First-principles data

We ran AM05 on hexagonal Ag1 Au1 Cs6 Se2 in P-6m2 and found that its electron effective mass is 0.56 m_0.
When B3 BeS (+1% (001) biaxial strain) is calculated with vdW-DF3-opt2, the total energy per atom referenced to zero strain is 1.329 meV per atom and the mean in-plane stress (negative in compression) is 1.661 GPa.
When rhombohedral Ba1 F6 Re1 in R-3m is calculated with SevenNet-0 (machine-learned potential), the Hill shear modulus is 11.07 GPa, the E_VRH is 30.86 GPa, the elastic stiffness coefficient c11 is 59.34 GPa, the elastic stiffness coefficient c12 is 44.41 GPa, the elastic stiffness coefficient c13 is 36.81 GPa and the elastic stiffness coefficient c33 is 81.09 GPa.
We ran LDA on monoclinic Br6 Cu1 Ru1 in C2/m and found that its magnetic moment per atom is 0.13 μB/atom.